Crystal	Space group	Functional	Result
Mg3Rh2Ag2	Cmmm	r²SCAN	number of 4d electrons per rhodium atom in filled states 8.9; barycentre of the filled part of the Rh 4d band referenced to the Fermi energy -1.87 eV; number of 4d electrons per silver atom in filled states 9.9; barycentre of the filled part of the Ag 4d band referenced to the Fermi energy -4.94 eV
Cu-Zn-Ga compound CuZnGa4	I4/mcm	r²SCAN	number of 3d electrons per copper atom in filled states 9.7; barycentre of the filled part of the Cu 3d band referenced to the Fermi energy -4.06 eV; number of 3d electrons per zinc atom in filled states 9.9; barycentre of the filled part of the Zn 3d band referenced to the Fermi energy -7.96 eV; number of 4s electrons per gallium atom in filled states 1.2; barycentre of the filled part of the Ga 4s band referenced to the Fermi energy -5.99 eV
(H3O)K(HSO4)2	P21/c	r²SCAN	number of 3p electrons per potassium atom in filled states 6.0; DOS-weighted average of E − E_VBM over occupied K 3p states -10.27 eV; number of 1s electrons per hydrogen atom in filled states 0.4; DOS-weighted average of E − E_VBM over occupied H 1s states -8.30 eV; number of 3p electrons per sulfur atom in filled states 1.3; DOS-weighted average of E − E_VBM over occupied S 3p states -6.02 eV
Sr2CuGe2Si	Fmmm	r²SCAN	number of 3d electrons per copper atom in filled states 9.8; barycentre of the filled part of the Cu 3d band referenced to the Fermi energy -3.29 eV; number of 4s electrons per germanium atom in filled states 1.5; barycentre of the filled part of the Ge 4s band referenced to the Fermi energy -8.78 eV; number of 4p electrons per germanium atom in filled states 3.5; barycentre of the filled part of the Ge 4p band referenced to the Fermi energy -2.66 eV